DFT results

Crystal; Symmetry; Theory; Compression modulus [GPa]
SnGeSi4N8; Pm; MACE-MPA-0 (machine-learned potential); 183
Al3CuInMg2Ge2; Amm2, #38; PET-OMat-S (machine-learned potential); 62
Cd4ZnTe5; Cm; PET-MAD-S 1.6 (machine-learned potential); 39
Li8Ca2AsP3; Pm, #6; PET-OMat-S (machine-learned potential); 43
Hf2MgC; R-3m, #166; DFT (PBEsol); 101
Cd2Rb2SSe2; C2/m, #12; PET-OMAD-S+D3(BJ) (machine-learned potential); 27
ZnMgGeSiO6; Cc, #9; rigid-ion Morse (force field); 80
Al4AgCu3Pt2Rh2Ti4; I-42m, #121; PET-OMat-S (machine-learned potential); 157
Cs2Sr2PAs; P4mm; LC-ωPBE; 22
Sc5YN6; P2/m, #10; PET-MAD-S 1.6 (machine-learned potential); 183
Pd2PtNi5; Cmmm; MACE-MPA-0 (machine-learned potential); 195
CuYCaTe3; P21/m, #11; PET-OMAD-S+D3(BJ) (machine-learned potential); 46
Ni2CoMn; I4/mmm, #139; DFT (PBEsol); 200
In5Hf6Sb; Cmmm, #65; PET-OMat-S (machine-learned potential); 96
PtKRbTe2; Imm2, #44; PET-OMat-S (machine-learned potential); 22
Cs4STe; R-3m, #166; r2SCAN meta-GGA; 13
CsHO; Cmc21, #36; PET-MAD-S 1.6 (machine-learned potential); 21
GaMg2Y3; C2/m, #12; SevenNet-l3i5 (machine-learned potential); 48
Zn11Ca2Ba; Immm, #71; DFT (PBEsol); 60
PtCoFe4Ni6; P1, #1; MACE-MPA-0 (machine-learned potential); 189
Ga12Ni3Fe; Amm2, #38; MACE-MPA-0 (machine-learned potential); 84
CaMg2InO; P4/mmm; r2SCAN meta-GGA; 65
IrMnHf2; P4/mmm, #123; PET-OMat-S (machine-learned potential); 186
InVTi; I4mm, #107; r2SCAN meta-GGA; 111